1. initially bare C-type (bixbyite) Y$_{2}$O$_{3}$(111) after 2-for-1 substitution of Br for O at 4.6 O sites per square nanometer, 1.94 nm² supercell: r2SCAN+rVV10 (remark: a rebuilt layer, which a real surface needn't reach) highest occupied level of the slab's upper half (relative to vacuum) -7.35 eV, lowest unoccupied level of the slab's upper half (relative to vacuum) -3.38 eV